{"formula": "Cd2HgSSe2 (100) surface", "sg": "Imm2", "case": "film 8.5 angstroms in thickness", "xc": "Stillinger-Weber (force field)", "surface energy [J m-2]": 0.73}
{"formula": "Ga2NiSe4 (101) surface", "sg": "I-42m", "case": "film 4.9 angstroms in thickness", "xc": "PET-OMat-S (machine-learned potential)", "surface energy [J m-2]": 0.37}
{"formula": "bct In (001) surface", "case": "film 9.0 angstroms in thickness", "xc": "DFT-LDA", "remark": "doubtful: it includes the strain energy of another functional's geometry", "surface energy [J m-2]": 0.57, "experiment": "In (I4/mmm): mean surface energy = 0.63 J/m² (generally measured just below the melting point)"}
{"formula": "AlInO3 (10-10) surface", "sg": "P63/mmc", "case": "film 11.3 angstroms in thickness", "xc": "DFT (r2SCAN)", "surface energy [J m-2]": 1.17}